First-principles data

formula  system  functional  remark  E_t − E_v (+2/+1), 4H-SiC [eV]  E_t − E_v (+1/0), 4H-SiC [eV]
interstitial carbon near the interfaces of SiO2 with the two polar faces of 4H-SiC (model 3)  interface 1 of 4H-SiC(0001) (Si face) with SiO2, 1.5 Å into the 4H-SiC, 2 C + 1 Si neighbours bonded for q = +2, 1 C + 3 Si for q = -2  r²SCAN  one site in one model; the defect moves or rebonds away from this site; its depth differs with its charge; the same calculation in HSE06 missed its lab check  0.03  0.80